Relaxed structures from a DFT study of the P vacancy at the P core of the perfect 60° dislocation in InP (F-43m)

They can include metastable forms and reference structures, such as a clean host or a free molecule. Learned potentials proposed many of the starting structures, and made any amorphous part.

The defect in the dipole's cell (In288P287, charge +1), relaxed in r2SCAN:
575
Lattice="19.6787 -20.5315 -0.9592 23.5939 20.5315 0.4259 0 0 16.707" pbc="T T T"
P 25.762 -0.471 -0.308
P 23.935 -3.846 -0.018
In 19.045 -2.984 -0.009
In 26.347 -2.989 -0.023
P 21.71 -7.254 0.149
In 24.116 -6.407 0.119
P 16.696 -3.871 0.099
P 31.577 -3.571 0.109
P 21.506 -17.529 0.19
In 16.804 -16.678 0.247
In 23.956 -16.645 0.182
P 24.128 -14.083 0.217
In 26.573 -13.252 0.236
In 19.339 -13.237 0.248
P 26.638 -10.668 0.207
In 21.774 -9.814 0.207
In 29.075 -9.806 0.242
P 29.09 -7.193 0.163
In 16.905 -6.409 0.225
In 31.518 -6.229 0.209
P 16.945 -14.124 0.317
P 19.375 -10.681 0.259
In 14.625 -9.85 0.38
P 14.554 -7.323 0.393
In 34.207 -2.892 0.406
In 12.186 -2.697 0.384
P 12.243 -10.705 0.515
In 9.878 -6.414 0.59
P 42.146 -0.463 0.566
In 37.478 0.438 0.598
P 7.476 -7.239 0.716
P 9.926 -3.87 0.671
P 35.006 -0.414 0.681
P 37.999 2.961 0.75
In 5.435 -2.92 0.822
In 8.957 0.363 0.831
In 33.445 4.069 0.927
In 35.853 7.309 0.87
P 6.299 -0.457 0.952
P 33.438 6.576 0.983
In 1.322 0.467 1.094
P 9.261 2.915 1.115
P 31.088 3.185 1.061
In 31.047 10.758 1.074
In 28.672 7.384 1.16
P 28.65 9.916 1.183
In 11.825 3.632 1.33
P 11.783 6.258 1.291
P 26.324 6.441 1.299
In 14.2 7.202 1.348
P 14.21 9.816 1.276
P 21.489 9.818 1.339
In 16.646 10.667 1.334
In 23.888 10.699 1.291
P 16.727 13.251 1.329
P 23.967 13.257 1.319
In 26.364 14.161 1.255
P 26.607 16.712 1.329
In 26.452 3.893 1.36
P 19.115 6.396 1.402
In 21.521 7.258 1.375
In 19.174 14.091 1.358
P 19.407 16.655 1.42
In 21.865 17.546 1.417
P 16.87 2.954 1.504
P 24.112 2.967 1.486
In 19.273 3.838 1.502
P 29.318 -0.419 1.737
In 24.537 0.435 1.748
P 15.062 -0.529 1.779
P 22.173 -0.455 1.786
In 17.376 0.436 1.774
In 22.668 -2.984 2.047
In 31.421 0.863 2.023
P 20.285 -3.845 2.094
P 27.68 -3.803 2.101
In 30.122 -2.894 2.137
P 25.372 -7.242 2.219
In 20.487 -6.397 2.233
In 27.797 -6.382 2.236
In 15.526 -3.018 2.216
P 17.931 -17.564 2.328
In 20.347 -16.651 2.281
P 20.516 -14.094 2.333
In 22.932 -13.226 2.307
P 22.987 -10.661 2.298
P 30.278 -10.729 2.342
In 25.409 -9.816 2.289
P 18.107 -7.268 2.312
P 32.732 -7.167 2.32
In 15.802 -13.231 2.416
In 18.186 -9.816 2.351
P 13.206 -3.928 2.425
P 15.806 -10.694 2.458
In 13.361 -6.447 2.473
In 35.205 -6.39 2.455
P 35.396 -3.811 2.5
In 11.038 -9.856 2.595
In 37.915 -2.992 2.552
P 11.002 -7.337 2.652
P 38.572 -0.483 2.68
In 41.024 0.436 2.658
In 6.299 -6.415 2.82
In 8.809 -3.117 2.823
In 34.051 0.684 2.808
P 6.413 -3.876 2.921
In 36.946 3.927 2.851
P 37.009 6.454 2.941
P 34.555 3.167 2.992
P 9.669 -0.688 3.102
P 2.581 -0.433 3.108
In 5.111 0.432 3.086
In 32.257 7.397 3.082
P 32.218 9.913 3.146
P 5.506 2.984 3.197
In 8.007 3.767 3.227
In 29.914 4.059 3.161
P 29.869 6.569 3.235
P 8.113 6.36 3.268
In 13.007 10.74 3.349
In 27.453 10.739 3.282
P 27.498 13.279 3.334
In 10.57 7.184 3.364
In 25.117 7.29 3.39
P 17.868 9.819 3.43
P 25.076 9.84 3.373
In 20.289 10.674 3.429
P 20.376 13.239 3.44
In 22.795 14.12 3.415
In 25.482 17.595 3.427
P 13.165 2.865 3.471
P 27.646 3.017 3.455
P 15.462 6.383 3.461
P 22.738 6.404 3.466
In 17.884 7.245 3.485
P 23.05 16.677 3.479
P 20.521 2.972 3.613
In 15.583 3.802 3.559
In 22.9 3.851 3.561
In 13.686 0.32 3.714
In 28.078 0.505 3.788
P 25.76 -0.466 3.876
P 18.597 -0.449 3.899
In 20.96 0.437 3.86
P 23.934 -3.841 4.161
In 19.075 -2.974 4.176
In 26.348 -2.986 4.156
P 21.529 -17.537 4.347
In 23.985 -16.673 4.333
P 21.709 -7.248 4.329
P 29.092 -7.195 4.339
In 24.116 -6.403 4.296
P 16.735 -3.885 4.297
P 31.577 -3.571 4.284
In 16.801 -16.672 4.423
P 24.141 -14.103 4.38
In 26.587 -13.272 4.395
In 19.336 -13.23 4.425
P 19.373 -10.674 4.438
P 26.644 -10.682 4.377
In 21.772 -9.808 4.384
In 29.078 -9.809 4.418
In 16.911 -6.425 4.409
In 31.519 -6.229 4.386
P 11.464 -0.683 4.378
P 16.944 -14.118 4.496
In 14.616 -9.835 4.549
P 14.544 -7.303 4.553
In 12.101 -3.14 4.571
In 34.206 -2.893 4.581
P 12.231 -10.684 4.665
P 42.199 -0.464 4.712
In 9.816 -6.585 4.773
In 37.47 0.439 4.77
P 7.406 -7.315 4.898
P 9.798 -4.091 4.9
P 35 -0.413 4.856
P 37.999 2.96 4.924
In 5.386 -2.93 5.037
In 35.849 7.327 5.035
In 33.445 4.074 5.101
P 6.163 -0.461 5.228
In 8.711 0.415 5.234
In 1.402 0.453 5.2
P 31.089 3.185 5.235
P 33.436 6.582 5.153
P 9.255 2.929 5.34
In 28.658 7.358 5.338
In 31.013 10.698 5.253
P 28.618 9.884 5.361
In 26.354 14.156 5.436
In 11.825 3.646 5.518
In 26.444 3.882 5.538
P 11.784 6.276 5.474
P 26.309 6.427 5.476
In 14.2 7.226 5.53
P 14.213 9.835 5.457
P 21.49 9.818 5.517
In 16.651 10.68 5.512
In 23.889 10.697 5.469
P 16.733 13.263 5.506
P 23.96 13.254 5.497
In 19.182 14.099 5.531
P 26.57 16.706 5.517
P 19.12 6.398 5.582
In 21.525 7.258 5.554
P 19.422 16.661 5.588
In 21.887 17.551 5.571
P 16.868 2.967 5.684
P 24.104 2.961 5.665
In 19.276 3.836 5.684
P 14.959 -0.522 5.885
P 29.321 -0.419 5.914
In 17.307 0.427 5.929
In 24.533 0.431 5.938
P 22.169 -0.457 5.988
In 22.671 -2.986 6.233
In 31.424 0.864 6.204
P 20.287 -3.844 6.287
P 27.684 -3.805 6.278
In 30.125 -2.895 6.315
In 20.354 -16.66 6.437
P 25.375 -7.245 6.391
In 20.486 -6.397 6.415
In 27.8 -6.385 6.412
In 15.511 -3.011 6.353
P 17.937 -17.569 6.493
P 20.521 -14.101 6.499
In 22.936 -13.232 6.465
P 22.99 -10.666 6.466
P 30.279 -10.728 6.524
In 18.183 -9.816 6.534
In 25.412 -9.82 6.456
P 18.104 -7.267 6.503
P 32.733 -7.164 6.498
In 15.798 -13.223 6.593
P 15.797 -10.682 6.632
In 35.206 -6.388 6.632
In 13.362 -6.497 6.666
P 13.225 -3.978 6.669
P 35.399 -3.809 6.674
In 37.919 -2.991 6.719
In 11.04 -9.901 6.778
P 11.004 -7.391 6.839
P 38.579 -0.484 6.841
In 41.033 0.431 6.795
In 6.277 -6.44 7.007
In 8.771 -3.158 7.028
In 34.055 0.685 6.987
In 36.947 3.929 7.022
P 6.374 -3.903 7.121
P 37.007 6.457 7.104
P 34.556 3.169 7.165
P 2.497 -0.433 7.307
In 4.979 0.45 7.302
In 29.912 4.047 7.337
In 32.254 7.377 7.26
P 32.212 9.89 7.323
P 9.541 -0.718 7.425
P 5.489 2.988 7.384
In 7.991 3.796 7.422
P 29.864 6.556 7.412
P 8.106 6.378 7.457
In 10.568 7.187 7.549
In 13.006 10.744 7.532
In 27.44 10.724 7.463
P 27.476 13.263 7.517
P 27.642 3.009 7.632
P 15.452 6.378 7.638
P 22.729 6.392 7.647
In 25.108 7.278 7.57
P 17.862 9.813 7.607
P 25.063 9.829 7.553
In 20.283 10.668 7.606
P 20.365 13.233 7.618
In 22.782 14.113 7.592
In 25.441 17.588 7.613
P 13.141 2.858 7.652
In 15.56 3.797 7.735
In 22.89 3.838 7.743
In 17.877 7.239 7.661
P 23.019 16.671 7.658
In 13.589 0.299 7.847
P 20.507 2.965 7.798
In 20.901 0.426 8.039
In 28.08 0.499 7.966
P 25.764 -0.473 8.056
P 18.514 -0.448 8.079
P 23.939 -3.849 8.339
In 26.351 -2.992 8.334
In 19.047 -2.969 8.353
P 21.509 -17.534 8.521
In 23.959 -16.645 8.501
P 21.712 -7.258 8.503
P 29.094 -7.197 8.518
In 24.119 -6.411 8.471
P 16.696 -3.86 8.469
P 31.581 -3.572 8.462
In 16.806 -16.681 8.592
P 24.131 -14.083 8.555
In 19.341 -13.244 8.596
In 26.574 -13.248 8.571
P 19.375 -10.687 8.611
P 26.64 -10.666 8.554
In 21.775 -9.82 8.556
In 29.08 -9.811 8.6
In 16.896 -6.408 8.589
In 31.521 -6.23 8.566
P 11.401 -0.67 8.608
P 16.944 -14.125 8.666
In 14.618 -9.842 8.738
P 12.243 -10.719 8.843
P 14.539 -7.308 8.758
In 12.05 -3.116 8.761
In 34.213 -2.892 8.758
In 9.81 -6.629 8.948
P 42.129 -0.469 8.886
In 37.489 0.438 8.942
P 35.015 -0.413 9.03
P 7.398 -7.341 9.076
P 9.784 -4.138 9.083
P 37.999 2.964 9.098
In 5.335 -2.939 9.222
In 35.855 7.297 9.212
In 33.445 4.064 9.278
P 33.437 6.57 9.331
P 6.039 -0.455 9.437
In 1.296 0.468 9.368
P 31.09 3.175 9.411
In 31.007 10.674 9.43
In 8.568 0.408 9.475
P 9.2 2.91 9.539
In 28.652 7.345 9.515
P 28.61 9.869 9.539
P 14.204 9.818 9.636
In 23.873 10.685 9.648
In 26.332 14.143 9.617
In 11.773 3.6 9.7
In 26.44 3.872 9.716
P 11.769 6.242 9.659
P 26.302 6.416 9.654
In 14.183 7.204 9.711
In 21.508 7.242 9.733
P 21.475 9.804 9.695
In 16.642 10.667 9.691
P 23.94 13.242 9.677
P 16.723 13.251 9.684
In 19.17 14.089 9.709
P 26.529 16.694 9.7
P 24.098 2.953 9.843
P 19.101 6.378 9.76
P 19.399 16.652 9.766
In 21.856 17.542 9.75
P 16.831 2.948 9.864
In 19.248 3.814 9.867
P 14.8 -0.514 10.133
P 22.152 -0.467 10.149
P 29.324 -0.423 10.09
In 17.203 0.4 10.128
In 24.52 0.423 10.107
P 20.281 -3.851 10.45
In 22.665 -2.994 10.403
In 31.43 0.854 10.374
P 27.685 -3.807 10.455
In 15.488 -2.985 10.541
In 30.127 -2.898 10.491
In 20.349 -16.664 10.621
P 22.987 -10.668 10.646
In 25.408 -9.818 10.637
P 25.375 -7.245 10.57
In 20.486 -6.405 10.585
In 27.799 -6.385 10.588
P 17.933 -17.572 10.673
P 20.518 -14.105 10.679
In 22.933 -13.233 10.65
P 30.275 -10.746 10.705
In 18.185 -9.826 10.704
P 18.106 -7.277 10.664
P 32.73 -7.176 10.678
In 15.801 -13.236 10.768
P 15.802 -10.696 10.812
In 35.201 -6.397 10.812
In 13.344 -6.478 10.861
P 13.194 -3.94 10.86
P 35.395 -3.815 10.854
In 37.913 -2.995 10.904
In 11.051 -9.944 10.95
P 11.014 -7.439 10.999
P 38.574 -0.487 11.028
In 41.027 0.429 10.997
In 6.265 -6.468 11.181
In 8.73 -3.223 11.196
In 34.062 0.682 11.161
In 36.948 3.925 11.203
P 6.333 -3.932 11.29
P 34.556 3.167 11.346
P 37.007 6.453 11.294
In 4.788 0.5 11.426
In 32.253 7.364 11.437
P 2.366 -0.429 11.472
In 29.912 4.039 11.513
P 32.213 9.876 11.499
P 5.443 3.004 11.555
In 7.944 3.828 11.597
P 8.085 6.399 11.632
P 29.862 6.547 11.588
In 27.429 10.712 11.638
P 9.346 -0.761 11.661
In 10.56 7.16 11.735
In 25.099 7.269 11.746
P 25.052 9.819 11.73
In 13.001 10.728 11.714
P 27.461 13.249 11.693
P 27.642 3.004 11.808
P 15.426 6.342 11.822
P 22.72 6.383 11.825
In 17.855 7.213 11.84
P 17.848 9.791 11.786
In 20.269 10.652 11.785
P 20.352 13.219 11.796
In 22.767 14.102 11.773
P 22.987 16.661 11.838
In 25.401 17.58 11.793
P 13.074 2.818 11.873
In 15.527 3.758 11.926
In 22.881 3.829 11.919
P 20.497 2.955 11.974
In 28.079 0.495 12.138
P 18.509 -0.467 12.232
P 25.761 -0.476 12.223
In 20.892 0.415 12.2
In 13.58 0.315 12.257
P 23.934 -3.85 12.513
In 19.052 -2.983 12.522
In 26.347 -2.994 12.508
In 24.117 -6.411 12.648
P 16.709 -3.889 12.613
P 31.579 -3.573 12.64
P 21.501 -17.533 12.711
In 23.949 -16.655 12.698
P 24.126 -14.089 12.741
P 26.636 -10.665 12.735
In 21.774 -9.818 12.735
P 21.711 -7.258 12.678
P 29.091 -7.195 12.694
In 31.519 -6.231 12.741
In 16.806 -16.683 12.774
P 16.946 -14.128 12.845
In 19.34 -13.243 12.775
In 26.566 -13.247 12.759
P 19.375 -10.685 12.788
In 29.075 -9.809 12.772
In 16.903 -6.431 12.754
In 14.614 -9.848 12.91
P 14.541 -7.315 12.928
In 34.209 -2.893 12.936
P 12.233 -10.704 13.046
In 12.025 -3.204 12.996
In 9.822 -6.737 13.113
P 11.086 -0.728 13.065
P 42.137 -0.47 13.088
In 37.482 0.436 13.126
P 7.392 -7.365 13.245
P 9.783 -4.257 13.193
P 35.009 -0.415 13.211
P 38 2.959 13.278
In 5.303 -2.964 13.387
In 35.853 7.309 13.401
In 33.447 4.067 13.458
P 33.436 6.574 13.514
P 5.753 -0.43 13.565
In 8.13 0.429 13.567
In 1.311 0.468 13.603
P 31.089 3.182 13.592
In 31 10.653 13.604
P 9.098 2.86 13.686
In 28.65 7.338 13.69
P 28.603 9.86 13.713
P 11.744 6.184 13.849
P 26.301 6.414 13.829
P 14.195 9.786 13.816
In 23.872 10.681 13.827
In 26.329 14.138 13.795
In 11.711 3.517 13.947
In 26.441 3.871 13.89
P 19.096 6.368 13.937
In 14.162 7.16 13.904
In 21.503 7.237 13.911
P 21.473 9.799 13.872
In 16.63 10.649 13.871
P 16.718 13.237 13.862
P 23.937 13.238 13.855
In 19.164 14.082 13.89
P 19.398 16.647 13.95
P 26.503 16.689 13.878
In 21.855 17.541 13.943
P 16.829 2.922 14.039
P 24.1 2.952 14.016
In 19.242 3.806 14.046
P 22.162 -0.468 14.308
P 29.322 -0.421 14.266
In 17.241 0.383 14.297
In 24.526 0.422 14.275
P 14.864 -0.551 14.353
P 20.279 -3.852 14.626
P 27.682 -3.806 14.631
In 22.663 -2.994 14.577
In 31.426 0.86 14.554
P 25.373 -7.243 14.749
In 15.491 -3.049 14.676
In 30.124 -2.896 14.667
In 20.347 -16.658 14.811
In 22.931 -13.23 14.833
P 22.986 -10.665 14.826
In 25.407 -9.816 14.818
P 18.105 -7.273 14.844
In 20.486 -6.404 14.761
In 27.797 -6.384 14.765
P 17.931 -17.57 14.857
P 20.517 -14.101 14.861
In 15.802 -13.235 14.944
P 30.273 -10.733 14.876
In 18.185 -9.822 14.881
P 32.729 -7.172 14.852
P 15.803 -10.696 14.984
In 13.351 -6.492 15.035
In 35.202 -6.395 14.987
P 35.394 -3.814 15.032
P 13.202 -3.972 15.068
In 37.912 -2.994 15.084
P 9.822 -0.74 15.063
In 11.042 -9.903 15.159
P 11.004 -7.391 15.226
In 8.845 -3.143 15.234
P 38.572 -0.487 15.21
In 41.023 0.431 15.187
In 6.306 -6.424 15.345
In 34.057 0.683 15.34
P 6.439 -3.881 15.419
In 36.948 3.924 15.381
P 34.556 3.166 15.524
P 37.009 6.452 15.473
In 32.254 7.38 15.62
P 2.424 -0.427 15.702
In 29.913 4.051 15.693
P 32.214 9.894 15.683
In 4.874 0.485 15.752
P 5.447 3.006 15.754
In 7.948 3.82 15.771
P 8.087 6.394 15.814
P 29.865 6.56 15.767
In 27.451 10.734 15.815
In 10.556 7.181 15.898
In 25.114 7.284 15.922
P 25.073 9.835 15.906
In 13.002 10.734 15.882
P 27.501 13.275 15.862
P 27.644 3.011 15.985
P 15.409 6.261 15.995
P 22.734 6.396 15.998
In 17.831 7.181 16.014
P 17.841 9.768 15.961
In 20.262 10.645 15.961
P 20.354 13.215 15.973
In 22.771 14.104 15.953
P 23.004 16.663 16.025
In 25.422 17.585 15.994
P 13.044 2.557 16.052
P 20.516 2.962 16.144
In 15.466 3.634 16.102
In 22.896 3.842 16.092
In 28.078 0.501 16.315
P 18.56 -0.459 16.397
In 20.932 0.423 16.366
In 13.411 -0.129 16.473
